DFT results

Within rev-vdW-DF2, NaPO3 (space group #160) (same cell size and shape as AgPO3) is found to have an elastic modulus C11 of 54.96 GPa, an elastic modulus C12 of 24.36 GPa, an elastic modulus C13 of 5.83 GPa, an elastic modulus C33 of 45.32 GPa and an elastic modulus C44 of -4.52 GPa.
Within optB88-vdW, NbNi9Al2 (space group #123) (uniaxially strained by +0.75% along [100]) is found to have a strain energy Es of 0.336 meV/atom and a σ_uniaxial (tensile > 0) of 1.201 GPa.
ordered Hf0.5Ti0.5Sb0.5P0.5 (space group #187) (5% unlike-species pairs, P3m1 ordering) was studied in SevenNet-l3i5 (machine-learned potential), where its cell volume per atom equals 19.5 Å^3/atom.
FePtPdNi (space group #47) (uniaxially strained by +1% along [010]) was studied in DFT (LDA), where its density of electronic states g(E) within roughly 0.2 eV on either side of the Fermi level equals 0.931 states/eV per atom, its mean Fermi velocity ⟨vF⟩ equals 2.984 10⁵ m/s, its spin polarization P close to the Fermi level equals -54.68 % and its largest local spin magnetic moment μ_spin equals 3.125 μB.
ZrMoSiN (space group R3m) (on the lattice of ZrNbSiN) was studied in DFT-r2SCAN, where its calculated VBM–CBM gap equals 0.00 eV.
Within DFT-PBE, YAlO3 (space group R-3c) is found to have a lowest optical phonon frequency at Γ (imaginary shown as negative) of 18.25 cm^-1.
AlCu (space group #187) was studied in DFT-PBEsol, where its density of electronic states g(E) within roughly 0.2 eV on either side of the Fermi level equals 0.237 states/eV per atom and its mean Fermi velocity ⟨vF⟩ equals 8.509 10⁵ m/s.
alpha-CuInSe2 (+1% (001) biaxial strain) was studied in DFT-PBEsol, where its strain perpendicular to the (001) plane equals -1.354 %.
HfSSe (space group #164) (12% unlike-species pairs, P-3m1 ordering) was studied in MACE-MPA-0+D3(BJ) (machine-learned potential), where its energy difference ΔE with respect to the P3m1 arrangement having 38% dissimilar-atom pairs equals 2.831 meV/atom.
A nanosheet of GeSb2Se4 was studied in PBE0@PBE, where its calculated VBM–CBM gap equals 0.96 eV.
Cu2Ag5In3 (space group Pm) (at 3 GPa) was studied in DFT-r2SCAN, where its calculated VBM–CBM gap equals 0.00 eV.
vacancy-ordered double perovskite Cs2HfI6 (+2% (110) biaxial strain) was studied in DFT-PBEsol, where its density equals 5.084 g/cm^3, its avg. NN distance rNN equals 3.099 Å, its shortest Hf nearest-neighbour distance equals 2.830 Å, its longest Hf–neighbour distance in the first coordination sphere equals 2.838 Å and its strain perpendicular to the (110) plane equals -1.016 %.